Calculated properties

We ran RPBE-D3//r2SCAN+rVV10 on HBr adsorbed on 4H-SiC(000-1), with one H on each top C atom (coverage 1.02 per nm², intact) (remark: not checked against measurements) and found that its adsorption energy (negative if bound) is -0.23 eV.